[r2SCAN + dilute-defect thermodynamics] rhodium silicide (Rh₂Si) in Pnma, 0.2 at.% excess Rh (remark: this method missed its lab check on diffusion in compounds): E_a^eff (V_Rh, a axis, 300 °C), formation + migration = 3.43 eV, E_a^eff (V_Si, a axis, 300 °C), formation + migration = 3.11 eV, Arrhenius activation energy of D_a for the Si antisite-vacancy pair at 300 °C, including defect formation and migration = 7.10 eV, Q_eff (E_f + E_m) for diffusion via Rh interstitials, ∥ a, 300 °C = 4.23 eV, Q_eff (E_f + E_m) for diffusion via Si interstitials, ∥ a, 300 °C = 5.64 eV